Simulation summary

We ran rev-vdW-DF2//r2SCAN+rVV10 on the reaction O-WCl4* + AlEt3 → O-WEtCl3* + AlEt2Cl (ligand swap with a co-reactant; following O-H* + WCl5 → O-WCl4* + HCl; the grafted W is bonded to one O and one OH of the surface) on hydroxylated α-cristobalite SiO2(101) with 4.9 single silanols per nm² (surface supercell of 1.63 nm²) (remark: not checked against measurements) and found that its ΔE_ads before reaction (negative if bound) is -1.14 eV, its energy of the separated products relative to the separated reactants is -0.75 eV, its reaction energy at the most stable site found, from separated reactants to separated products is -0.82 eV, its E_rxn with the gaseous product still adsorbed, relative to the separated reactants is -1.79 eV and its desorption energy of the volatile product is 1.04 eV.